* triclinic lithium orthosilicate (#2): PBE0@PBE calculated direct band gap 7.664 eV